Simulation summary

Calculations on the reaction HfCp(NMe2)3 → C11H22HfN3* + H* (by C-H scission; HfCp(NMe2)3 = (cyclopentadienyl)tris(dimethylamido)hafnium) at a full inhibitor layer of 1,2,4-triazole (bound by triazole → C2H2N3* + ½ H2; 5.4 per nm²), less one molecule per cell, on clean copper (111) surface (surface cell area 1.48 nm²) with r²SCAN+rVV10 (remark: the inhibitors move aside, over an unknown barrier) yield a Bader charge of the reacting Cu atom at the transition state of 0.07 e, a Bader charge of the reacting C atom at the transition state of 0.56 e and a Bader charge of the reacting H atom at the transition state of -0.17 e.